Calculated properties

| Crystal | Space group | Case | Functional | Result |
|---|---|---|---|---|
| GeSi2Ti6 | P31m, No. 157 | neutral Ti vacancy defect (4-fold site), 54-atom cell | r2SCAN+SOC | density of states within about 0.4 eV of the Fermi level 0.696 states/eV per atom |
| In2N3Ti5 | R-3m, No. 166 | Zn substituting for In, 1 in 8 | GGA-PBEsol | density of states within about 0.4 eV of the Fermi level 0.506 states/eV per atom |
| Pd9Sb2Ta | P4/mmm, No. 123 | - | DFT-LDA | density of states within about 0.4 eV of the Fermi level 0.541 states/eV per atom |
| Rh2Sc7Se2 | Imm2, No. 44 | - | r2SCAN+SOC | density of states within about 0.4 eV of the Fermi level 0.729 states/eV per atom |
| D0c AlPt3 | - | Pb substituting for Al, 1 in 8 | rMS-RPBEl | density of states within about 0.4 eV of the Fermi level 0.505 states/eV per atom |
| AuGe4Pt3Sr2 | P-4m2, No. 115 | In substituting for Au, 1 in 4 | r²SCAN | density of states within about 0.4 eV of the Fermi level 0.410 states/eV per atom |
| As2CrCuSr | I-4m2, No. 119 | Zr substituting for Sr, 1 in 5 | r2SCAN+rVV10 | density of states within about 0.4 eV of the Fermi level 0.358 states/eV per atom; spin polarisation near the Fermi level 82.04 %; net spin moment of the cell 17 μB; largest spin moment on one atom 3.495 μB |
| LaAl4 | I4/mmm | neutral Al vacancy (5-fold site), 25-atom cell | r²SCAN | density of states within about 0.4 eV of the Fermi level 0.425 states/eV per atom |
| InPd14Zr | P4/mmm, No. 123 | neutral Pd vacancy defect (site 5 of 5), 32-atom cell | HSE | density of states within about 0.4 eV of the Fermi level 0.593 states/eV per atom |
| Li2PdSb | F-43m, No. 216 | - | r²SCAN | density of states within about 0.4 eV of the Fermi level 0.301 states/eV per atom |
| CSi6 | R3m, No. 160 | - | r²SCAN | density of states within about 0.4 eV of the Fermi level 0.068 states/eV per atom |
| Cu2Si2U | P4/nmm, No. 129 | neutral Si vacancy defect (5-fold site), 30-atom cell | GGA-PBEsol | density of states within about 0.4 eV of the Fermi level 1.433 states/eV per atom; spin polarisation near the Fermi level 67.07 %; net spin moment of the cell 12.22 μB; largest spin moment on one atom 1.860 μB |